Computed values

## bismuth(III) selenide, free-standing 2D crystal
GLLB-SC results
calculated Eg (direct): 2.119 eV

## Rb₂Pd₃Se₄ in Fddd, orthorhombic, under uniaxial strain of +2% in the [010] direction
PBE0@PBE results
calculated Eg (direct): 2.656 eV

## Ga₇P₅As₂ in R3m, rhombohedral
DFT-HSE06 results
calculated Eg (direct): 1.930 eV

## HfZrGe₂O₈ in I-4m2, tetragonal, -4.5% biaxial strain parallel to (001), zero out-of-plane strain
DFT-PBEsol results
calculated Eg (direct): 4.615 eV

## Al₂PSb in R3m, rhombohedral, P = 1 GPa
RPBE results
calculated Eg (direct): 0.397 eV

## double perovskite strontium aluminum tantalate
WC results
calculated Eg (direct): 3.695 eV

## GeSi₄ in R3m, rhombohedral, sheared by +1.12% between the [11-20] and [1-100] axes
GFN1-xTB (tight binding) results
calculated Eg (direct): 0.989 eV

## rutile germania
DFT-PBE results
calculated Eg (direct): 1.625 eV
experiment: band gap = 4.6 eV (rutile)